Within r2SCAN+rVV10 with HSE06 band edges, Cl vacancy in AcCl3 in P63/m (in the growth that favours it most) is found to have a charge-state +1 formation energy (EF at the VB maximum) of -3.96 eV, a charge-state 0 formation energy (EF at the VB maximum) of 0.79 eV and a charge-state -1 formation energy (EF at the VB maximum) of 6.58 eV.
Within HSE06 hybrid DFT, an orthorhombic BaCaV₂O₇(101) slab in #62 (terminated by 2 O over Ca, from the bulk band edges) is found to have an IP of 8.0 eV.
S on O's site in LaSb5O12 in R-3m (site 18h at 0.13 0.87 0.72, in the growth that favours it most) was studied in r2SCAN with HSE06 band edges (remark: further charges may be stable), where its defect formation energy at mid-gap equals 1.57 eV.
Within r2SCAN meta-GGA, a monoclinic YAsP₄(010) slab in #11 (terminated by P over P and P, from the bulk band edges) is found to have an IP of 5.7 eV.
a monoclinic BaFe₂(SeO₃)₄(102̄) slab in #13 (terminated by half a layer of Fe over Se, from the bulk band edges) was studied in HSE06 hybrid DFT, where its IP equals 7.0 eV.
Be on Al's site next to C on N's site in wurtzite AlN in P63mc was studied in HSE06 hybrid DFT (remark: Be_Al–C_N(+6) can rearrange into a lower defect; Be_Al–C_N(+6) may not be converged), where its total magnetic moment in charge state +6 equals 0 μB.
an orthorhombic LaMoO₄(100) slab in #63 (terminated by LaMoO₄ over LaMoO₄) was studied in r2SCAN+U, where its local moment on the molybdenum atoms nearest the surface equals 0.39 μB.
an orthorhombic LaIrIn₄(100) slab in #63 (terminated by LaIrIn₄ over LaIrIn₄) was studied in r2SCAN meta-GGA, where its Ir surface-atom displacement along the outward normal, referenced to the slab center equals -0.21 Å and its La surface-atom displacement along the outward normal, referenced to the slab center equals -0.14 Å.